Calculated properties

We ran PBE on trigonal Al3 Cu1 Pt1 (space group P3m1) and found that its density is 7.15 g/cm³, its energy above competing phases is 22 meV/atom, its cohesive energy is 4.47 eV/atom and its states at Fermi level is 0.20 per eV per atom.
We ran r²SCAN+U on tavorite lithium iron phosphate hydroxide and found that its density is 3.31 g/cm³ and its energy above competing phases is -16 meV/atom. Experimentally, LiFe(PO4)(OH) (P-1) has a density of 3.288 g/cm³ (tavorite).
We ran r²SCAN+rVV10 on trigonal O14 P2 Pb3 W1 Zn3 (space group P321) and found that its density is 6.87 g/cm³, its energy above competing phases is 4 meV/atom and its cohesive energy is 5.08 eV/atom.
We ran r²SCAN+rVV10 on trigonal Ag1 Er1 Te2 (space group P3m1) and found that its density is 7.12 g/cm³ and its energy above competing phases is 35 meV/atom. Experiment gives Ag1 Er1 Te2 (P3m1) a density of 7.8 g/cm³ (trigonal, CuScS2 type, single crystal, X-ray).